[RPBE] Sr3Cu8Sn4 (space group P63mc, no. 186) (remark: +0.56 eV and +0.85 eV on other faces): RPBE adsorption energy difference E_ads(H) − E_ads(O) = 1.07 eV